First-principles data

1. cubic Pt3Bi2S2 (I2_13, no. 199): r²SCANh computed Eg 0.00 eV
2. monoclinic ordered AgInTe0.5S1.5 (C2, no. 5): r²SCAN+rVV10 computed Eg 0.71 eV
3. chalcopyrite ZnSnAs2 (I-42d, no. 122): r²SCANh computed Eg 0.81 eV [observed: band gap 0.7 eV]
4. trigonal Sc3Cu2Ga (P-3m1, no. 164): DFT (r2SCAN) computed Eg 0.00 eV
5. rhombohedral La2Pt6Si (R-3m, no. 166): DFT (r2SCAN) computed Eg 0.00 eV
6. tetragonal KTlGeTe5 (I4/mcm, no. 140): hybrid DFT (HSE06) computed Eg 0.37 eV
7. PdAuIn2 (P-3m1): DFT (r2SCAN) computed Eg 0.00 eV
8. monoclinic Cu2CdSiSeS3 (Cm, no. 8): hybrid DFT (HSE06) computed Eg 2.14 eV